Relaxed structures from a DFT study of these cases:
- a C dangling bond (backed by three Si) with added H near the interface of Al2O3 on 4H-SiC(0001)
- a C dangling bond (backed by three Si) near the interface of Al2O3 on 4H-SiC(0001)

They can include metastable forms and reference structures, such as a clean host or a free molecule. Learned potentials proposed many of the starting structures, and made any amorphous part.

A periodic cell (Al50C75H4O81Si75, charge +2), relaxed in r2SCAN:
285
Lattice="11.0974 0 0 -0.4268 11.0892 0 0.2194 0.2714 24.2736" pbc="T T T"
C 8.168 0.774 0.108
C 10.314 3.055 0.22
C 7.301 3.728 0.205
C 4.261 4.421 0.167
C 6.475 6.639 0.225
C 0.426 8.174 0.202
C 8.678 8.9 0.25
C 5.576 9.605 0.188
C 0.073 0.077 0.289
C 5.165 1.494 0.291
C 2.213 2.291 0.348
C 3.416 7.497 0.279
C 2.576 10.422 0.336
C 1.273 5.201 0.365
C 9.448 5.956 0.427
Si 6.478 0.243 0.792
Si 8.589 2.498 0.782
Si 5.598 3.246 0.824
Si 4.738 6.157 0.768
Si 6.887 8.378 0.788
Si 8.99 10.665 0.831
Si 0.444 1.837 0.909
Si 7.718 5.423 0.901
Si 1.696 6.981 0.871
Si 3.932 9.175 0.928
Si 0.87 9.842 0.911
Si 3.51 1.037 0.984
Si 2.641 4.023 0.987
Si 9.905 7.672 0.984
Si 10.689 4.711 1.056
C 6.459 0.281 2.718
C 8.588 2.504 2.721
C 5.59 3.249 2.74
C 4.726 6.207 2.707
C 6.901 8.421 2.713
C 9.024 10.657 2.738
C 3.465 1.037 2.827
C 0.485 1.787 2.785
C 2.605 4 2.836
C 7.721 5.452 2.789
C 1.74 6.945 2.777
C 9.87 7.688 2.839
C 3.884 9.18 2.793
C 0.896 9.902 2.788
C 10.706 4.721 2.886
Si 1.752 0.536 3.424
Si 9.858 1.286 3.396
Si 6.884 2.009 3.364
Si 3.909 2.767 3.436
Si 8.985 4.213 3.436
Si 6.012 4.971 3.389
Si 3.041 5.734 3.418
Si 8.152 7.182 3.409
Si 5.185 7.924 3.369
Si 2.18 8.667 3.42
Si 10.285 9.419 3.424
Si 7.313 10.146 3.369
Si 4.343 10.89 3.419
Si 0.904 3.496 3.468
Si 0.049 6.457 3.464
C 1.751 0.539 5.309
C 9.862 1.287 5.294
C 6.873 2.016 5.274
C 3.893 2.762 5.317
C 0.904 3.495 5.339
C 8.998 4.229 5.32
C 6.012 4.98 5.287
C 3.036 5.724 5.311
C 0.048 6.456 5.337
C 8.15 7.194 5.301
C 5.172 7.93 5.276
C 2.18 8.67 5.308
C 10.287 9.423 5.308
C 7.305 10.149 5.272
C 4.321 10.891 5.302
Si 6.453 0.292 5.918
Si 3.461 1.034 5.933
Si 0.47 1.771 5.945
Si 8.569 2.51 5.935
Si 5.603 3.256 5.927
Si 2.612 3.998 5.949
Si 7.718 5.473 5.932
Si 4.742 6.215 5.933
Si 9.856 7.697 5.936
Si 6.872 8.429 5.923
Si 3.891 9.164 5.929
Si 0.898 9.904 5.939
Si 9.003 10.652 5.925
Si 10.709 4.729 5.954
Si 1.755 6.949 5.954
C 6.446 0.286 7.801
C 3.463 1.033 7.811
C 0.479 1.766 7.824
C 8.569 2.509 7.821
C 5.608 3.259 7.812
C 2.614 3.992 7.83
C 10.714 4.725 7.832
C 7.731 5.476 7.812
C 4.746 6.212 7.82
C 1.758 6.938 7.834
C 9.862 7.697 7.809
C 6.871 8.428 7.809
C 3.889 9.162 7.82
C 0.907 9.893 7.818
C 9.006 10.651 7.807
Si 5.172 1.533 8.438
Si 10.719 11.127 8.45
Si 8.136 0.783 8.454
Si 2.188 2.268 8.461
Si 10.277 2.995 8.453
Si 7.303 3.771 8.476
Si 4.322 4.487 8.461
Si 1.324 5.217 8.476
Si 9.432 5.982 8.459
Si 6.45 6.704 8.469
Si 3.46 7.442 8.47
Si 0.469 8.171 8.465
Si 8.572 8.929 8.453
Si 5.59 9.656 8.47
Si 2.606 10.404 8.463
C 8.12 0.774 10.342
C 5.175 1.541 10.302
C 10.271 2.977 10.328
C 9.451 5.996 10.324
C 6.46 6.698 10.348
C 8.572 8.933 10.325
C 10.73 11.108 10.327
C 2.199 2.268 10.362
C 7.314 3.791 10.387
C 4.324 4.478 10.35
C 1.325 5.195 10.374
C 3.455 7.433 10.362
C 0.482 8.153 10.35
C 5.584 9.647 10.366
C 2.61 10.41 10.357
Si 0.481 1.75 10.924
Si 8.556 2.493 10.923
Si 9.004 10.648 10.936
Si 6.411 0.283 10.997
Si 3.491 1.045 10.973
Si 5.616 3.251 10.964
Si 2.623 3.988 10.974
Si 10.689 4.714 10.962
Si 4.764 6.205 10.973
Si 1.753 6.906 10.99
Si 9.863 7.71 10.985
Si 6.879 8.415 11.017
Si 3.882 9.151 10.982
Si 0.913 9.866 10.971
Si 7.786 5.533 11.061
H 0.512 1.711 12.395
O 10.561 4.671 12.539
H 4.737 6.184 12.461
O 6.187 0.341 12.617
O 3.624 1.123 12.636
O 8.435 2.436 12.572
O 5.583 3.168 12.623
O 2.756 4 12.644
O 1.837 6.863 12.644
O 9.752 7.896 12.627
O 6.91 8.295 12.61
O 3.767 9.248 12.623
O 0.898 9.667 12.605
O 9.082 10.738 12.561
O 7.988 5.723 12.678
Al 4.268 10.822 13.512
Al 3.939 2.845 13.618
Al 8.115 7.444 13.584
Al 9.362 4.105 13.701
Al 2.015 8.482 13.706
Al 10.199 9.432 13.723
Al 9.583 1.045 13.782
Al 6.899 2.355 13.77
Al 2.566 5.427 13.951
O 10.343 2.626 14.149
O 10.538 11.136 14.401
O 7.97 1.024 14.609
O 5.113 1.889 14.641
O 7.74 3.77 14.588
O 8.711 8.924 14.624
O 2.728 10.163 14.604
O 3.923 4.376 14.741
O 2.896 7.094 14.735
O 2.101 1.763 14.813
O 0.479 8.725 14.785
Al 1.152 11.126 14.873
O 1.26 4.588 14.955
Al 0.731 2.842 15.058
O 9.756 5.245 15.066
O 5.192 10.399 15.118
O 7.618 6.837 15.247
Al 7.901 5.144 15.739
Al 6.688 11.171 15.78
Al 0.136 5.529 15.977
Al 3.86 9.613 16.075
Al 8.155 8.395 16.231
Al 4.742 1.412 16.289
Al 4.449 4.415 16.424
Al 2.866 7.175 16.498
O 11.026 2.396 16.637
Al 0.406 8.629 16.613
O 0.645 10.722 16.607
O 6.246 4.396 16.701
O 1.004 6.899 16.655
O 4.552 8.005 16.831
O 6.408 1.386 16.875
O 2.336 8.898 16.852
O 7.381 10.018 16.907
O 3.51 11.124 17.024
O 9.725 8.48 17.141
O 4.066 2.807 17.17
O 8.852 5.051 17.326
O 3.264 5.547 17.269
Al 0.291 0.959 17.579
Al 6.894 2.958 17.637
O 0.327 4.725 17.62
Al 10.038 3.574 17.719
O 7.304 7.456 17.727
Al 1.97 10.472 17.859
O 8.568 2.566 17.966
Al 5.638 7.795 18.217
O 1.896 1.135 18.394
Al 1.861 5.2 18.389
Al 8.645 6.469 18.363
Al 3.312 2.175 18.645
O 0.595 9.086 18.613
O 9.757 11.229 18.608
Al 7.108 10.312 18.683
Al 9.906 9.063 18.947
O 5.534 9.495 18.918
O 10.586 2.664 19.241
O 2.353 3.596 19.21
O 6.269 3.492 19.274
Al 9.137 1.465 19.351
O 9.835 7.241 19.414
O 2.724 10.012 19.361
O 7.416 0.805 19.516
O 4.633 1.246 19.518
O 5.365 6.462 19.513
O 8.195 9.303 19.595
O 1.68 6.454 19.667
Al 4.322 10.536 19.712
O 8.147 5.529 19.785
Al 1.794 8.435 19.815
Al 6.485 5.119 19.943
Al 0.985 2.852 20.085
Al 5.907 2.194 20.468
O 3.362 8.116 20.627
Al 9.435 6.288 20.915
O 1.34 1.313 20.981
Al 4.432 6.885 21.038
O 10.192 9.626 20.96
O 9.568 1.131 21.196
O 0.69 4.17 21.205
Al 1.522 5.812 21.402
Al 8.484 9.173 21.382
Al 10.606 11.294 21.356
O 4.729 2.98 21.506
O 1.36 9.124 21.52
O 4.494 10.312 21.473
O 3.383 5.536 21.639
O 11.036 6.826 21.741
O 8.312 7.411 21.746
O 7.273 2.357 21.768
O 6.491 5.197 21.784
O 5.722 7.875 21.864
O 9.252 4.705 22.031
Al 3.034 9.311 22.023
O 7.252 10.342 21.973
Al 8.214 0.939 22.351
Al 2.14 1.143 22.547
Al 7.648 3.967 22.499
Al -0.01 8.498 22.493
Al 5.736 9.588 22.488
Al 3.968 4.084 22.553
Al 6.894 6.793 22.562
Al 10.832 4.21 22.722
O 0.521 0.494 23.086
O 2.633 2.734 23.123
O 9.387 9.212 23.122
O 2.7 10.86 23.111
O 1.22 5.238 23.235
O 3.519 8.056 23.156
H 5.301 1.768 23.469
H 9.714 6.272 23.613
